{"formula": "HfFeZn2Ag2", "sg": "No. 115", "case": "m/n superlattice, m = 2, n = 2", "xc": "r2SCAN+SOC", "density of states within about 0.4 eV of the Fermi energy [states/eV per atom]": 0.549, "highest spin moment of any atom [μ_B]": 2.803, "maximum on-site orbital magnetic moment (absolute value) [μ_B]": 0.065}
{"formula": "Zn2Sn2Ge2P2BiAs", "sg": "P1", "case": "2 + 2 superlattice", "xc": "r2SCAN", "density of states within about 0.4 eV of the Fermi energy [states/eV per atom]": 0.114}